Calculated properties

Calculations on cubic HfN(100)/cubic TiIr₃(110) with r2SCAN+rVV10 yield a work of separation W_sep of 3.72 J/m^2, a shortest interatomic distance across the interface of 2.29 angstrom and a work function difference (HfN minus TiIr₃) of -2.56 eV.
Calculations on F-43m SiGe(110) on Pnnm FeAs2(010) with r2SCAN+rVV10 yield a work of separation W_sep of 1.57 J/m^2, a shortest interatomic distance across the interface of 2.37 angstrom and an interfacial dipole shift of -0.24 eV.
With r2SCAN+rVV10, we obtain for cubic LaPb₃(110)/orthorhombic LaYO₃(100) (remark: this method failed a lab check: work of separation) a work of separation W_sep of 1.09 J/m^2.
Calculations on Fm-3m InTe(111) on Pnma MgB4(100) with r2SCAN+rVV10 (remark: this method failed a lab check: work of separation) yield a work of separation W_sep of 0.73 J/m^2.